DFT results

Crystal	Case	Method	Remark	Ga 1s XPS binding energy shift (initial-state approximation) referenced to the mean of all Ga sites in the defect-free film [eV]	Initial-state chemical shift of the Ga 1s XPS binding energy from the same atom's defect-free value [eV]
am-InGaZnO4	Ga atom (bonded to 4 O; 2.87 Å from the defect) at interstitial H (charge -1; as H on metal; nearest metals In at 1.7 Å, Ga at 1.9 Å, Ga at 2.9 Å, In at 3.4 Å and In at 3.5 Å)	r2SCAN meta-GGA	not checked against measurements; a learned potential made the glass; usually not the lowest form at this charge; without the cell's charged background, about 0.2 eV higher per unit of positive charge; with the core hole its sign may differ	0.04	-0.28